{"formula": "InGaZnO4 quenched into the amorphous state at 270 K ps⁻¹", "case": "O atom (bonded to 3 In and 1 Ga; to 2 In and 1 Ga without the defect; 3.56 Å from the defect) at an O vacancy holding one H (charge -1; as H on metal; the missing O was bonded to 1 In, 1 Ga and 2 Zn; nearest metals Ga at 1.7 Å, Zn at 1.9 Å, In at 2.1 Å, Zn at 2.2 Å and Zn at 3.4 Å)", "xc": "r2SCAN meta-GGA", "remark": "not checked against measurements; a learned potential made the glass; metals trap two of the electrons, and in HSE06 such forms are almost never as stable as charge +1; without the cell's charged background, about 0.2 eV higher per unit of positive charge; with the core hole its sign may differ", "initial-state O 1s core-level shift (CLS) from the mean O binding energy in the defect-free film [eV]": -0.03, "initial-state ΔBE(O 1s) vs. the same atom without the defect [eV]": 0.00}
{"formula": "ordered Hf0.5Zr0.5O2", "sg": "Pc, No. 7", "case": "Ga_Hf–Ta_Hf pair, polar orthorhombic phase, Hf and Zr in alternate (001) planes, charge +1, spin 1/2, about C1 symmetry, nucleus: Zr with 7 O at 2.01 to 2.35 Å, 2.35 Å from the atom with the most spin", "xc": "HSE06 hybrid DFT", "remark": "a lower, rearranged state exists; the isotropic part is numerically unsure by about 3 MHz; the isotropic part lacks core polarization", "a_iso(⁹¹Zr) [MHz]": 5.17}
{"formula": "Ru(10-11) with one top-layer Ru atom replaced by Zn", "xc": "BEEF-vdW on rescaled rev-vdW-DF2 geometries", "remark": "the same calculation in rev-vdW-DF2 missed its lab check on pure metals", "substitution energy of Zn for Ru relative to bulk Zn and bulk Ru [eV]": -0.91, "segregation energy relative to the equivalent site 4.4 Å below the surface (negative if this site is favored) [eV]": -1.34}
{"formula": "bare (10-10) facet of hexagonal wurtzite ZnO", "case": "C atom (in C2H5; bonded to 3 H and C) of the adsorbed product of the step ZnEt2 → ZnEt* + Et*, coverage 0.75 per nm²", "xc": "r2SCAN on r2SCAN+rVV10 geometries", "remark": "the product may have lower forms", "net Bader charge of the carbon atom in the ground state [e]": 0.01, "QTAIM charge of C in the presence of the core hole, including the hole's charge [e]": -1.11, "Bader electrons gained by the adsorbate upon core-hole creation (overestimates the charge transfer)": 0.23}
{"formula": "N vacancy with added H and F near the interface of Si3N4 on the polar faces of GaN", "case": "1.2 Å into the amorphous Si3N4 from interface 1, the Ga face, (0001), of GaN against Si3N4", "xc": "TASK", "remark": "one site in one model; the glass itself may hold the carrier; the same calculation in HSE06 missed its lab check", "(+3/+1) charge transition level above the VBM of GaN [eV]": 0.94}
{"formula": "amorphous Ga-Zn-O with Ga:Zn = 1:2", "case": "Ga atom (neighbours O at 1.75, 1.78 and 1.80 Å; nearest metal Zn at 3.12 Å; 2.46 Å from the defect) at an O vacancy (charge +2; the missing O was bonded to 1 Ga and 2 Zn; nearest metals Zn at 2.1 Å, Zn at 2.1 Å, Ga at 2.5 Å, Zn at 2.9 Å and Zn at 3.3 Å)", "xc": "r2SCAN meta-GGA", "remark": "not checked against measurements; a learned potential made the glass; includes a lasting rearrangement of the glass; without the cell's charged background, about 0.2 eV higher per unit of positive charge; with the core hole its sign may differ", "initial-state Ga 1s core-level shift (CLS) from the mean Ga binding energy in the defect-free film [eV]": 0.98, "initial-state ΔBE(Ga 1s) vs. the same atom without the defect [eV]": 1.62}
{"formula": "Sb diffusion along the Σ5 (310)[001] symmetric tilt grain boundary in fcc Rh", "xc": "RPBE", "remark": "the same calculation in r2SCAN missed its lab check; may depend on the cell's width", "activation enthalpy of diffusion in the [001] direction, including any defect formation enthalpy [eV]": 1.46, "change in diffusion activation energy from bulk to boundary (direction of lowest activation energy) [eV]": -1.65, "ΔQ + E_seg for the direction of lowest activation energy, with ΔQ = Q_gb − Q_bulk [eV]": -2.29}
{"formula": "c-In2O3", "case": "C_O defect, net spin 0 μB at charge +6 and 1 μB at charge +5", "xc": "HISS", "remark": "it has rearranged away from the named sites; one charge is never the lowest (negative U); an unsure charge correction; this method missed its lab check", "(6+/5+) transition level above the valence band [eV]": 2.20, "(6+/5+) transition level below the conduction band [eV]": 1.34}
{"formula": "reaction H2O* + I* → HI* + OH* on Al-terminated NiAl(100)", "xc": "harmonic transition-state theory on r2SCAN+rVV10//rev-vdW-DF2", "remark": "the same calculation in rev-vdW-DF2 missed its lab check on barriers; a lower minimum lies just before the saddle; no saddle was found on the path", "lg(k_f/s⁻¹) at 200 °C, site-normalised, unit coverages": 3.1, "lg(k_f/s⁻¹) at 300 °C, site-normalised, unit coverages": 5.0, "lg(k_f/s⁻¹) at 400 °C, site-normalised, unit coverages": 6.3}
{"formula": "amorphous In-Zn-O with In:Zn = 5:1", "case": "O atom (neighbours Zn at 1.92 Å (which has 4 O), Zn at 2.07 Å (5 O), In at 2.08 Å (5 O)), defect-free, quenched sample 7, 1 eV broadening, energy scale calibrated to ZnO's measured peak", "xc": "r2SCAN with half a core hole", "remark": "such values missed their lab check; a learned potential made the glass", "oxygen K-edge XAS onset (0.25 Mb cross-section threshold) [eV]": 531.09, "center of mass of the O K-edge XAS spectrum between 528 and 548 eV [eV]": 538.29, "position of the only O K-edge absorption peak [eV]": 534.6}
{"formula": "polar orthorhombic (Pca21) Hf0.5Zr0.5O2 with Ho on 6.25% of the cation sites and compensating vacancies on 1.56% of the O sites", "case": "stress-free, one quasi-random Hf15Zr15Ho2O63 cell, uniform polarization reversal with the polar and spacer layers swapping roles", "xc": "r2SCAN+rVV10", "anion switching displacement relative to the cations (mean) [Å]": 0.535, "effective anion charge averaged over the switching path [e]": -1.96}
{"formula": "aqueous cleavage of the Ti-N bond of Ti(NH2)3-NHTi(NH2)3 (a cluster model of a nitrogen-rich nitride of Ti) by HO2⁻ (keeping its O-O bond)", "case": "3 further explicit waters, etchant at 1 mol/L, a path on which the metal first binds the new group", "xc": "B3LYP-D4/C-PCM", "remark": "this method missed its lab check; the metal has fewer neighbors than in many solids, so may react far more easily than its film; the metal may hold too few waters; ωB97M-V's barriers on metals are below measured ones; forms with a further bridge, which can be much lower, were left out", "ΔG at 25 °C from the lower to the upper of the two points defining the ωB97M-V barrier [kJ/mol]": 38.5}
{"formula": "zinc-blende GaAs", "case": "W_i defect, charge +1, spin 1/2, about C3v symmetry, nucleus: Ga with 4 As at 2.40 to 2.59 Å and 1 W at 2.58 Å, 2.58 Å from the atom with the most spin, mean of 3 alike", "xc": "HSE06 hybrid DFT", "remark": "the isotropic part lacks core polarization", "isotropic hyperfine parameter a(⁶⁹Ga) [MHz]": -52.8, "⁶⁹Ga anisotropic hyperfine parameter b (A∥ = a + 2b) [MHz]": -1.84}
{"formula": "SiH2CH3 on Si-terminated CoSi2(111) with 5.4 Co atoms per nm² preadsorbed", "case": "1.12 nm² cell", "xc": "rev-vdW-DF2", "shortest interfacial C–Co bond, adsorbate C to surface Co [Å]": 2.30, "shortest interfacial H–Co bond, adsorbate H to surface Co [Å]": 1.62, "shortest interfacial Si–Co bond, adsorbate Si to surface Co [Å]": 2.29, "minimum Si(ads)-Si(surf) bond distance [Å]": 2.77, "maximum C-H bond length within the adsorbate [Å]": 1.15, "r(C–Si) within the adsorbate [Å]": 1.91}
{"formula": "amorphous Ga-Zn oxide (Ga:Zn = 1:1)", "case": "O atom (bonded to 2 Ga and 1 Zn; to 1 Ga and 2 Zn without the defect; 2.34 Å from the defect) at an O vacancy (charge +2; the missing O was bonded to 2 Ga and 1 Zn; nearest metals Ga at 1.9 Å, Zn at 2.0 Å, Ga at 2.7 Å, Ga at 3.3 Å and Zn at 3.4 Å)", "xc": "r2SCAN meta-GGA", "remark": "such values missed their lab check; a learned potential made the glass", "¹⁷O NMR quadrupolar coupling parameter C_Q [MHz]": 4.84, "quadrupole asymmetry parameter η": 0.87}
{"formula": "amorphous HfO2 surface carrying 6.7 × 10¹⁴ OH/cm²", "case": "band of the symmetric Hf-O stretch of OH bonded to two Hf (mixed with the Hf-O stretch of OH bonded to Hf; one mode per cell), 1.2 nm² cell", "xc": "rev-vdW-DF2", "remark": "such values missed their lab check in r2SCAN+rVV10; one small patch, and a learned potential made the glass; less sure, as it couples to atoms that were held", "harmonic vibrational frequency [cm-1]": 502}
{"formula": "F-43m InSb host with silicon incorporated at 3.12% of the antimony lattice positions (4.5×10²⁰ cm⁻³)", "case": "periodic array of neutral dopants, at the undoped r2SCAN+rVV10 lattice, no spin-orbit coupling", "xc": "LAK on r2SCAN geometries", "remark": "the same calculation in HSE06 missed its lab check", "shift of the absorption edge to higher energy [eV]": 0.397, "hole optical effective mass [m_e]": 0.383, "ħω_p [eV]": 1.27}
{"formula": "glassy Zr2Al2O7", "case": "reaction Zr-O + HCl → Zr-Cl + H-O of one molecule with one Zr-O bond, at one 2.06 Å bond picked for a low transition state, with the attacked Zr bonded to 7 O, and the leaving O to 1 Al and 2 Zr at angles of 101° and 137° to the bond", "xc": "r2SCAN on r2SCAN+rVV10 geometries", "remark": "the same calculation in r2SCAN+rVV10 missed its lab check on reaction energies; a learned potential made the glass; other bonds change too; the search is unsure in glasses with a metal; the molecule falls apart with no barrier; the attacked bond doesn't fully break", "energy change on reaction, starting from the free gas and the gas-free glass (negative when favoured) [eV]": 0.23}
{"formula": "monoclinic ZrO2", "sg": "P21/c, No. 14", "case": "Cl_O–F_i pair, charge +1, spin 1/2, on the O site with 3 Zr at a mean 2.09 Å, about C1 symmetry, nucleus: Zr with 7 O at 2.04 to 2.36 Å and 1 Cl at 2.92 Å, 2.18 Å from the atom with the most spin", "xc": "PBEsol on HSE06 geometries", "remark": "this charge is never the stable one; the isotropic part is numerically unsure by about 3 MHz; the isotropic part lacks core polarization", "a_iso(⁹¹Zr) [MHz]": 4.56}
{"formula": "RuAl", "sg": "Pm-3m, No. 221", "case": "Ca diffusion via vacancies, on Al's site, paired with a vacancy of Al", "xc": "r2SCAN meta-GGA", "remark": "in the lowest pair an atom of Ru has filled the Al vacancy and left its own site empty", "Q_Bader(Ca), lowest-energy state [e]": 1.16, "local magnetic moment on Ca in the most stable configuration [μB]": 0, "relaxation volume Ω_rel of the lowest-energy state [Å^3]": 8.7, "closest Ca-Ru contact in the lowest-energy structure [Å]": 2.65, "closest Ca-Al contact in the lowest-energy structure [Å]": 2.92}
{"formula": "alpha-quartz SiO2", "case": "Ga_Si–Ge_Si pair, charge 0, spin 1/2, about C1 symmetry, nucleus: Ge with 4 O at 1.71 to 1.81 Å, part of the defect, 1.81 Å from the atom with the most spin", "xc": "HSE06 hybrid DFT", "remark": "HSE06, which gave the structure, may spread the hole too far", "C_Q(⁷³Ge) [MHz]": -36.6, "η": 0.10, "atomic spin population (Voronoi partitioning) [electrons]": -0.009, "net s-electron spin within the atom's projector augmented-wave sphere [electrons]": -0.006, "l = 1 component of the spin population in the atom's PAW sphere [electrons]": -0.013, "d-projected spin magnetization within the atom's PAW sphere [electrons]": 0.004}
{"formula": "SiH(NMe2)3 adsorbed on Si(100)-(2×1), with one F on each dimer atom", "case": "coverage 0.85 per nm², intact", "xc": "r2SCAN+rVV10", "shortest adsorbate-surface H(ads)···F(surf) contact (non-bonded) [Å]": 2.33, "largest Δd(Si-H) on adsorption [Å]": 0.025}
{"formula": "α-Al2O3", "case": "Ge_Al–Mg_Al pair, charge +1, spin 1/2, about C1 symmetry, nucleus: O with 4 Al at 1.87 to 2.03 Å, 2.56 Å from the atom with the most spin", "xc": "HSE06 hybrid DFT", "remark": "HSE06, which gave the structure, may spread the hole too far", "¹⁷O HFC principal value A_ii (lowest in magnitude) [MHz]": 6.89, "¹⁷O A-tensor eigenvalue of intermediate magnitude [MHz]": 6.96, "largest-magnitude principal value of the ¹⁷O hyperfine tensor [MHz]": -53.8, "core contribution to the ¹⁷O Fermi contact term [MHz]": 16.8}
{"formula": "hydroxylated hexagonal La2O3(0001) at a coverage of 10.0 OH per nm²", "case": "reaction O-H* + ZrCl4 → O-ZrCl3* + HCl (first ligand exchange), 1.20 nm² cell", "xc": "transition-state theory on ωB97M-V//r2SCAN+rVV10", "remark": "r2SCAN+rVV10 missed its lab check on barriers; a higher saddle may lie on the way; the products lie above the transition state", "log10 k_int (k_int in s⁻¹, from an intermediate) at 100 °C": 2.4, "log10 k_int (k_int in s⁻¹, from an intermediate) at 200 °C": 4.7, "log10 k_int (k_int in s⁻¹, from an intermediate) at 300 °C": 6.3, "log10 k_int (k_int in s⁻¹, from an intermediate) at 400 °C": 7.3}